Computed values

When a wurtzite AlN(0001) film sandwiched between Al-terminated NiAl(001) electrodes under short-circuit conditions (8 cation planes thick, CsCl-type NiAl strained to fit the film, abrupt single-domain model) is calculated with r2SCAN+rVV10 (remark: the same calculation in HSE06 missed its lab check; the electrode is strained by up to 6.0%), the EC − EF at the interface that the polarisation points away from is 1.86 eV, the electron Schottky barrier height with polarization pointing toward the interface is 2.81 eV, the p-type Schottky barrier with polarisation pointing away from the interface is 3.10 eV and the p-type Schottky barrier with polarisation pointing towards the interface is 2.14 eV. We ran HSE06 band edges on the r2SCAN+rVV10 line-up on a wurtzite Al0.67Sc0.33N(0001) film sandwiched between Ti-terminated TiN(111) electrodes under short-circuit conditions (8 cation planes thick, ordered alloy with zigzag chains of the rarer cation, rock-salt TiN strained to fit the film, abrupt single-domain model, with 1/3 N removed for each outermost cation at its top interface, polarized away from the top interface) (remark: this method missed its lab check; the electrode is strained by up to 5.6%) and found that its EC − EF at the interface that the polarisation points away from is 0.77 eV, its electron Schottky barrier height with polarization pointing toward the interface is 2.15 eV, its p-type Schottky barrier with polarisation pointing away from the interface is 3.53 eV and its p-type Schottky barrier with polarisation pointing towards the interface is 2.15 eV. When a tetragonal P4mm KNbO3(001) ferroelectric capacitor with Au(001) electrodes under short-circuit boundary conditions (17 cation planes thick, ending in NbO2, fcc Au strained to fit the film, abrupt single-domain model) is calculated with PBEsol on r2SCAN+rVV10 geometries (remark: the same calculation in HSE06 missed its lab check; sensitive to the k-mesh; carriers spilled into the film in r2SCAN+rVV10, so barriers and fields reflect a pinned band edge, not the interface), the EC − EF at the interface that the polarisation points away from is -0.32 eV, the electron Schottky barrier height with polarization pointing toward the interface is -0.37 eV, the p-type Schottky barrier with polarisation pointing away from the interface is 1.86 eV and the p-type Schottky barrier with polarisation pointing towards the interface is 1.91 eV. When a short-circuited SrNbO3(001)/wurtzite Al0.67Sc0.33N(0001)/SrNbO3(001) capacitor with SrO-terminated electrodes (8 cation planes thick, ordered alloy with zigzag chains of the rarer cation, cubic perovskite SrNbO3 strained to fit the film, abrupt single-domain model) is calculated with spin-polarized r2SCAN+rVV10 on geometries relaxed without spin (remark: the same calculation in HSE06 missed its lab check; an electrode reconstructed; carriers spilled into the film in r2SCAN+rVV10, so barriers and fields reflect a pinned band edge, not the interface), the EC − EF at the interface that the polarisation points away from is 1.39 eV, the electron Schottky barrier height with polarization pointing toward the interface is -0.99 eV, the p-type Schottky barrier with polarisation pointing away from the interface is 1.02 eV and the p-type Schottky barrier with polarisation pointing towards the interface is 3.40 eV. When a shorted capacitor of wurtzite Al0.67Sc0.33N (0001) between N-ended HfN(111) electrodes (8 cation planes thick, ordered alloy with zigzag chains of the rarer cation, rock-salt HfN strained to fit the film, abrupt single-domain model) is calculated with PBEsol with a finer k-mesh on r2SCAN+rVV10 geometries (remark: the same calculation in HSE06 missed its lab check; an electrode reconstructed), the EC − EF at the interface that the polarisation points away from is 1.64 eV, the electron Schottky barrier height with polarization pointing toward the interface is 0.92 eV, the p-type Schottky barrier with polarisation pointing away from the interface is 1.00 eV and the p-type Schottky barrier with polarisation pointing towards the interface is 1.72 eV. When a shorted MIM structure with rhodium-terminated RhAl(001) plates and a (001)-oriented P4mm PbTiO3 insulator (16 cation planes thick, ending in TiO2 below and PbO above, CsCl-type RhAl strained to fit the film, abrupt single-domain model, polarized toward the top interface) is calculated with RPBE on r2SCAN+rVV10 geometries (remark: the same calculation in HSE06 missed its lab check; the electrode is strained by up to 7.8%), the EC − EF at the interface that the polarisation points away from is 0.85 eV, the electron Schottky barrier height with polarization pointing toward the interface is 0.55 eV, the p-type Schottky barrier with polarisation pointing away from the interface is 0.92 eV and the p-type Schottky barrier with polarisation pointing towards the interface is 1.21 eV. We ran LDA on r2SCAN+rVV10 geometries on a shorted capacitor of wurtzite Al0.67Sc0.33N (0001) between Pt(111) electrodes (8 cation planes thick, ordered alloy with zigzag chains of the rarer cation, fcc Pt strained to fit the film, abrupt single-domain model, with 1/3 H added for each outermost cation at its top interface, polarized toward the top interface) (remark: the same calculation in HSE06 missed its lab check) and found that its EC − EF at the interface that the polarisation points away from is 1.53 eV, its electron Schottky barrier height with polarization pointing toward the interface is 1.76 eV, its p-type Schottky barrier with polarisation pointing away from the interface is 1.28 eV and its p-type Schottky barrier with polarisation pointing towards the interface is 1.05 eV. When a P4mm BaTiO3(001) slab between two RuO2-terminated SrRuO3(001) electrodes held at the same potential (17 cation planes thick, ending in BaO, cubic perovskite SrRuO3 strained to fit the film, abrupt single-domain model, with La in place of all the outermost cations at its top interface, polarized away from the top interface) is calculated with PBEsol with a finer k-mesh on r2SCAN+rVV10 geometries (remark: the same calculation in HSE06 missed its lab check; sensitive to spin; a band edge is near the Fermi level in r2SCAN+rVV10, so carriers may spill into the film), the EC − EF at the interface that the polarisation points away from is 0.22 eV, the electron Schottky barrier height with polarization pointing toward the interface is 0.00 eV, the p-type Schottky barrier with polarisation pointing away from the interface is 1.60 eV and the p-type Schottky barrier with polarisation pointing towards the interface is 1.82 eV. When (001)-oriented polar orthorhombic Hf0.5Zr0.5O2 (space group Pca2_1) between short-circuited (110)-oriented molybdenum electrodes (8 cation planes thick, ordered alloy, bcc Mo strained to fit the film, abrupt single-domain model, polarization counted from cubic fluorite, with La in place of all the outermost cations and 1/2 O removed for each outermost cation at its top interface, polarized away from the top interface) is calculated with HSE06 band edges on the r2SCAN+rVV10 line-up (remark: this method missed its lab check), the EC − EF at the interface that the polarisation points away from is 2.66 eV, the electron Schottky barrier height with polarization pointing toward the interface is 1.87 eV, the p-type Schottky barrier with polarisation pointing away from the interface is 3.10 eV and the p-type Schottky barrier with polarisation pointing towards the interface is 3.90 eV. We ran spin-polarized r2SCAN+rVV10 on geometries relaxed without spin on a P4mm KNbO3(001) slab between two SrO-terminated SrVO3(001) electrodes held at the same potential (17 cation planes thick, ending in NbO2, cubic perovskite SrVO3 strained to fit the film, abrupt single-domain model) (remark: the same calculation in HSE06 missed its lab check; sensitive to the k-mesh; carriers spilled into the film in r2SCAN+rVV10, so barriers and fields reflect a pinned band edge, not the interface) and found that its EC − EF at the interface that the polarisation points away from is -0.25 eV, its electron Schottky barrier height with polarization pointing toward the interface is -0.37 eV, its p-type Schottky barrier with polarisation pointing away from the interface is 2.22 eV and its p-type Schottky barrier with polarisation pointing towards the interface is 2.34 eV. When a wurtzite AlN(0001) film sandwiched between N-terminated HfN(111) electrodes under short-circuit conditions (8 cation planes thick, rock-salt HfN strained to fit the film, abrupt single-domain model) is calculated with TASK on r2SCAN+rVV10 geometries (remark: the same calculation in HSE06 missed its lab check), the EC − EF at the interface that the polarisation points away from is 1.62 eV, the electron Schottky barrier height with polarization pointing toward the interface is 3.39 eV, the p-type Schottky barrier with polarisation pointing away from the interface is 4.43 eV and the p-type Schottky barrier with polarisation pointing towards the interface is 2.66 eV. We ran LDA on r2SCAN+rVV10 geometries on a parallel-plate capacitor of wurtzite-type Al0.67Sc0.33N(0001) with both Al(111) plates grounded (12 cation planes thick, ordered alloy with zigzag chains of the rarer cation, fcc Al strained to fit the film, abrupt single-domain model) (remark: the same calculation in HSE06 missed its lab check; an electrode reconstructed) and found that its EC − EF at the interface that the polarisation points away from is 0.63 eV, its electron Schottky barrier height with polarization pointing toward the interface is 0.79 eV, its p-type Schottky barrier with polarisation pointing away from the interface is 2.15 eV and its p-type Schottky barrier with polarisation pointing towards the interface is 2.00 eV. We ran RPBE on r2SCAN+rVV10 geometries on a short-circuited LaNiO3(001)/wurtzite AlN(0001)/LaNiO3(001) capacitor with NiO2-terminated electrodes (8 cation planes thick, cubic perovskite LaNiO3 strained to fit the film, single domain) (remark: the same calculation in HSE06 missed its lab check; an electrode reconstructed; an interface reacted; sensitive to spin) and found that its EC − EF at the interface that the polarisation points away from is 2.86 eV, its electron Schottky barrier height with polarization pointing toward the interface is 3.02 eV, its p-type Schottky barrier with polarisation pointing away from the interface is 1.48 eV and its p-type Schottky barrier with polarisation pointing towards the interface is 1.33 eV. When the CoSi2(111)/Pca2_1-Hf0.5Zr0.5O2(111)/CoSi2(111) junction in short circuit with Si termination of both electrodes (6 cation planes thick, ordered alloy, fluorite-type CoSi2 strained to fit the film, abrupt single-domain model, polarization counted from cubic fluorite) is calculated with LDA on r2SCAN+rVV10 geometries (remark: the same calculation in HSE06 missed its lab check), the EC − EF at the interface that the polarisation points away from is 1.16 eV, the electron Schottky barrier height with polarization pointing toward the interface is 1.21 eV, the p-type Schottky barrier with polarisation pointing away from the interface is 2.84 eV and the p-type Schottky barrier with polarisation pointing towards the interface is 2.79 eV. When a capacitor stack at 0 V (film: wurtzite AlN (0001), both electrodes: W-terminated WN (0001)) (8 cation planes thick, NiAs-type WN strained to fit the film, abrupt single-domain model) is calculated with r2SCAN+rVV10 (remark: the same calculation in HSE06 missed its lab check), the EC − EF at the interface that the polarisation points away from is 2.33 eV, the electron Schottky barrier height with polarization pointing toward the interface is 3.07 eV, the p-type Schottky barrier with polarisation pointing away from the interface is 2.61 eV and the p-type Schottky barrier with polarisation pointing towards the interface is 1.88 eV. When a shorted capacitor of wurtzite Al0.67Sc0.33N (0001) between Re(0001) electrodes (8 cation planes thick, ordered alloy with zigzag chains of the rarer cation, hcp Re strained to fit the film, abrupt single-domain model) is calculated with RPBE on r2SCAN+rVV10 geometries (remark: the same calculation in HSE06 missed its lab check), the EC − EF at the interface that the polarisation points away from is 1.04 eV, the electron Schottky barrier height with polarization pointing toward the interface is 1.17 eV, the p-type Schottky barrier with polarisation pointing away from the interface is 1.95 eV and the p-type Schottky barrier with polarisation pointing towards the interface is 1.82 eV. When a shorted capacitor of tetragonal (P4mm) KNbO3 (001) between TiC(001) electrodes (17 cation planes thick, ending in NbO2, rock-salt TiC strained to fit the film, abrupt single-domain model) is calculated with r2SCAN+rVV10 (remark: the same calculation in HSE06 missed its lab check; the electrode is strained by up to 8.1%; sensitive to the k-mesh; carriers spilled into the film in r2SCAN+rVV10, so barriers and fields reflect a pinned band edge, not the interface), the EC − EF at the interface that the polarisation points away from is -0.11 eV, the electron Schottky barrier height with polarization pointing toward the interface is -0.44 eV, the p-type Schottky barrier with polarisation pointing away from the interface is 2.09 eV and the p-type Schottky barrier with polarisation pointing towards the interface is 2.42 eV. We ran r2SCAN+rVV10 on a P4mm PbTiO3(001) slab between two SrO-terminated SrRuO3(001) electrodes held at the same potential (17 cation planes thick, ending in TiO2, cubic perovskite SrRuO3 strained to fit the film, abrupt single-domain model, with Hf in place of all the outermost cations at its top interface, polarized toward the top interface) (remark: the same calculation in HSE06 missed its lab check; sensitive to spin; a band edge is near the Fermi level in r2SCAN+rVV10, so carriers may spill into the film) and found that its EC − EF at the interface that the polarisation points away from is 1.68 eV, its electron Schottky barrier height with polarization pointing toward the interface is 0.19 eV, its p-type Schottky barrier with polarisation pointing away from the interface is 0.28 eV and its p-type Schottky barrier with polarisation pointing towards the interface is 1.77 eV. We ran RPBE on r2SCAN+rVV10 geometries on the Hf(0001)/w-Al0.75Sc0.25N(0001)/Hf(0001) junction in short circuit (8 cation planes thick, ordered alloy with zigzag chains of the rarer cation, hcp Hf strained to fit the film, single domain) (remark: the same calculation in HSE06 missed its lab check; an interface reacted) and found that its EC − EF at the interface that the polarisation points away from is 0.90 eV, its electron Schottky barrier height with polarization pointing toward the interface is 1.64 eV, its p-type Schottky barrier with polarisation pointing away from the interface is 2.88 eV and its p-type Schottky barrier with polarisation pointing towards the interface is 2.14 eV. We ran TASK on r2SCAN+rVV10 geometries on (111)-oriented polar orthorhombic Hf0.5Zr0.5O2 (space group Pca2_1) between short-circuited (0001)-oriented ruthenium electrodes (6 cation planes thick, ordered alloy, hcp Ru strained to fit the film, abrupt single-domain model, polarization counted from cubic fluorite, with 1/2 O removed for each outermost cation at its top interface, polarized away from the top interface) (remark: the same calculation in HSE06 missed its lab check) and found that its EC − EF at the interface that the polarisation points away from is 1.95 eV, its electron Schottky barrier height with polarization pointing toward the interface is 2.37 eV, its p-type Schottky barrier with polarisation pointing away from the interface is 3.36 eV and its p-type Schottky barrier with polarisation pointing towards the interface is 2.93 eV. We ran r2SCAN+rVV10 on a parallel-plate capacitor of wurtzite-type GaN(0001) with both Pt(111) plates grounded (8 cation planes thick, fcc Pt strained to fit the film, abrupt single-domain model) (remark: the same calculation in HSE06 missed its lab check; in GaN, electron barriers came out too high and hole barriers too low) and found that its EC − EF at the interface that the polarisation points away from is 1.41 eV, its electron Schottky barrier height with polarization pointing toward the interface is 1.52 eV, its p-type Schottky barrier with polarisation pointing away from the interface is 0.91 eV and its p-type Schottky barrier with polarisation pointing towards the interface is 0.80 eV. When a wurtzite Al0.67Sc0.33N(0001) film sandwiched between Al-terminated RuAl(001) electrodes under short-circuit conditions (8 cation planes thick, ordered alloy with zigzag chains of the rarer cation, CsCl-type RuAl strained to fit the film, abrupt single-domain model) is calculated with LDA on r2SCAN+rVV10 geometries (remark: the same calculation in HSE06 missed its lab check; the electrode is strained by up to 5.5%), the EC − EF at the interface that the polarisation points away from is 0.48 eV, the electron Schottky barrier height with polarization pointing toward the interface is 0.56 eV, the p-type Schottky barrier with polarisation pointing away from the interface is 2.28 eV and the p-type Schottky barrier with polarisation pointing towards the interface is 2.21 eV. We ran LDA on r2SCAN+rVV10 geometries on a shorted capacitor of wurtzite AlN (0001) between SrO-ended SrIrO3(001) electrodes (8 cation planes thick, cubic perovskite SrIrO3 strained to fit the film, abrupt single-domain model) (remark: the same calculation in HSE06 missed its lab check; an electrode reconstructed; carriers spilled into the film in r2SCAN+rVV10, so barriers and fields reflect a pinned band edge, not the interface) and found that its EC − EF at the interface that the polarisation points away from is 4.43 eV, its electron Schottky barrier height with polarization pointing toward the interface is 1.66 eV, its p-type Schottky barrier with polarisation pointing away from the interface is -0.21 eV and its p-type Schottky barrier with polarisation pointing towards the interface is 2.56 eV. When a shorted capacitor of polar (Pca21) Hf0.5Zr0.5O2 (001) between W(110) electrodes (8 cation planes thick, ordered alloy, at -2% biaxial strain, bcc W strained to fit the film, abrupt single-domain model, polarization counted from cubic fluorite) is calculated with r2SCAN+rVV10 (remark: the same calculation in HSE06 missed its lab check), the EC − EF at the interface that the polarisation points away from is 1.68 eV, the electron Schottky barrier height with polarization pointing toward the interface is 1.92 eV, the p-type Schottky barrier with polarisation pointing away from the interface is 2.93 eV and the p-type Schottky barrier with polarisation pointing towards the interface is 2.69 eV.